{"formula": "α-quartz SiO2(10-10) with 7.6 vicinal silanols per nm²", "case": "etch step (*O)2SiF2 + HF(g) → (*O)SiF3 + *OH (HF breaking the Si-O back bond; once the site has reacted with 1 HF), 1.31 nm² cell", "xc": "HSE06-D3(BJ)//r2SCAN+rVV10", "remark": "not checked against measurements", "E_ads of the reactant (negative if bound) [eV]": -0.70, "reaction energy ΔE_r (product relative to isolated reactants) [eV]": -0.22, "energy change on forming the product from the separated reactants at the most favourable site identified [eV]": -0.48}
{"formula": "Si(110), with one H on each top Si atom", "case": "etch step H2O2(g) → H2O (near the surface, with no covalent bond to it) + O (on the site's own Si and its neighbour Si), with the surface's Si-Si (the named bond) parted (the first reaction of H2O2 near the Si-Si chain bond of (*Si)(*SiH)2Si(OH)), 1.25 nm² cell", "xc": "HSE06-D3(BJ)//r2SCAN+rVV10 with a CCSD(T) cluster correction", "remark": "not checked against measurements", "E_ads of the reactant (negative if bound) [eV]": -0.35, "reaction energy ΔE_r (product relative to isolated reactants) [eV]": -5.28}
{"formula": "AlN(0001)-2×2, N adatom structure, H-covered", "case": "reaction GaCl3(g) + H* → GaCl2* + HCl(g) (exchange with a surface group; the molecule's Cl atom bonds to the surface group's H atom, and the rest of the molecule stays on the surface) at a surface N adatom, surface supercell of 1.00 nm²", "xc": "rev-vdW-DF2//r2SCAN+rVV10", "remark": "not checked against measurements", "reactant adsorption energy (negative if bound) [eV]": -1.43, "E_rxn (separated products vs. separated reactants) [eV]": 0.29}
{"formula": "hydroxylated α-Al2O3(0001) surface bearing 15.3 bridging OH per nm²", "case": "reaction O-H* + Sn(iPr)(NMe2)3 → O-Sn(iPr)(NMe2)2* + HNMe2 (first ligand exchange), simulation cell of area 1.37 nm²", "xc": "rev-vdW-DF2//r2SCAN+rVV10", "remark": "not checked against measurements", "E_ads before reaction (negative = bound) [eV]": -1.19, "energy of reaction ΔE_r (reactants and products both separated) [eV]": -1.12, "reaction energy from separated reactants to separated products at the most favorable site found [eV]": -1.30, "ΔE (separated reactants → adsorbed products, before desorption) [eV]": -0.60}
{"formula": "amorphous Si3N4 substrate covered with NH2 at 4.3 per nm² and NH at 4.3 per nm²", "case": "etch step (*N)SiF3 + HF(g) → *NH + SiF4(g) (HF breaking the last Si-N back bond; once the site has reacted with 2 HF; the site also has a dative bond to *NH2), pentacoordinate Si, starting bonds 1.61/1.61/1.63 Å to F and 1.73/2.15 Å to N, dissociation of the 1.73 Å bond, 1.16 nm² per cell", "xc": "RPBE//r2SCAN+rVV10", "remark": "not checked against measurements; one patch of a glass that a learned potential made; one site of one small amorphous model; the surface is metastable, as it has a lower form", "E_ads of the reactant (negative if bound) [eV]": -0.52}
{"formula": "H-Ge(100) surface (2×1, 1 H on each dimer atom)", "case": "etch step (*Ge)2(*GeH)Ge(OCH3) + HCl(g) → (*Ge)2GeCl(OCH3) + *GeH2 (HCl breaking the Ge-Ge dimer bond), in-plane cell area of 1.28 nm²", "xc": "RPBE//r2SCAN+rVV10", "remark": "not checked against measurements; a proton is already shared or passed in the adsorbed state", "E_ads of the reactant (negative if bound) [eV]": 0.03}
{"formula": "bare InP(111)A-(2×2)", "case": "reaction In(CH3)3(g) → In(CH3)2* + CH3* (dissociative adsorption; In(CH3)2 goes to the P atom and CH3 to the In atom) at two bonded surface atoms (bare In and bare P), surface supercell of 1.80 nm²", "xc": "HSE06-D3(BJ)//r2SCAN+rVV10", "remark": "not checked against measurements", "reactant adsorption energy (negative if bound) [eV]": -1.11, "ΔE_rxn from the separated reactants to the product [eV]": -1.96}
{"formula": "amorphous HfO2 with 6.7 F/nm²", "case": "ligand transfer F* + CCl4 → Cl* + CFCl3, which hands Cl to a top Hf atom (originally bonded to 5 F and 1 O), cell area 1.19 nm²", "xc": "rev-vdW-DF2//r2SCAN+rVV10", "remark": "not checked against measurements; one patch of a glass that a learned potential made; the surface is metastable, as it has a lower form", "reactant adsorption energy before reaction (negative means binding) [eV]": -0.60, "reaction energy at infinite separation of both reactants and products [eV]": 0.09, "reaction energy before product desorption, relative to the separated reactants [eV]": -0.46, "energy of the desorbed gaseous product relative to its adsorbed state [eV]": 0.56}